First-principles data

Ga vacancy near the Al<sub>2</sub>O<sub>3</sub>/In<sub>0.5</sub>Ga<sub>0.5</sub>As(001) (As-terminated) interface, 5.4 Å deep in In<sub>0.5</sub>Ga<sub>0.5</sub>As at the lower interface 2, As-terminated In<sub>0.5</sub>Ga<sub>0.5</sub>As(001)/Al<sub>2</sub>O<sub>3</sub>, 4 As neighbours / r2SCAN (remark: one site in one model; one charge is only metastable; the defect moves or rebonds away from this site; includes a wider rearrangement of the stack; the same calculation in HSE06 missed its lab check) / E<sub>t</sub> − E<sub>v</sub> (-1/-2), In<sub>0.5</sub>Ga<sub>0.5</sub>As 0.54 eV / E<sub>t</sub> − E<sub>v</sub> (-1/-3), In<sub>0.5</sub>Ga<sub>0.5</sub>As 0.50 eV